First-principles data

formula & symmetry & case & method & remark & result & experiment \\
\hline
ordered In$_{0.5}$Ga$_{0.5}$Se$_{0.5}$Te$_{0.5}$ & R3m, rhombohedral & under biaxial strain of +2.4% in the (0001) plane & r2SCAN+rVV10 & - & computed E$_g$^dir 0.300 eV & - \\
Ti3Cr2Fe2B3 & R-3m & - & DFT (PBE) & - & cell length a 2.987 angstrom; lattice constant c 47.38 angstrom & - \\
Co2AgCu2 & R-3m & - & r2SCAN meta-GGA & - & computed VBM–CBM gap 0.0 eV & - \\
ordered BaZr$_{0.5}$Ti$_{0.5}$O$_3$ & Pmm2, orthorhombic & under biaxial strain of +2% in the (001) plane & WC & - & E$_{strained}$ − E$_{unstrained}$ 11.37 meV/atom; mean biaxial stress (tension positive) 6.284 GPa & - \\
HfSiO4 & F-43m & - & DFT (PBEsol) & - & density 3.240 g/cm3; average nearest-neighbor distance 1.677 angstrom; cell length a 8.216 angstrom; mean Hf-site bond distance (CN = 4) 1.931 angstrom & HfSiO4 (tetragonal, I41/amd): density 7 g/cm³ (298 K) \\
Ti$_2$HfSr$_3$O$_9$ & P4/mmm, tetragonal & under biaxial strain of -1.6% in the (110) plane & r2SCAN meta-GGA & - & cell length a 3.984 angstrom; lattice constant c 11.70 angstrom; density 6.093 g/cm3; average nearest-neighbor distance 2.111 angstrom; distance from titanium to the closest atom in its first coordination shell 1.895 angstrom; first-shell Ti bond distance (max.) 1.992 angstrom & - \\
barium aluminum tantalate (Ba$_2$AlTaO$_6$) & Fm-3m, cubic & - & DFT (PBEsol) & without LO-TO splitting & highest Γ-point phonon frequency 776 1/cm & - \\
CuAgBr$_2$ & P3m1, trigonal & +1.5% biaxial strain in (0001), no Poisson relaxation & PET-OMat-S (machine-learned potential) & - & E$_{strained}$ − E$_{unstrained}$ 2.404 meV/atom; mean biaxial stress (tension positive) 0.931 GPa & - \\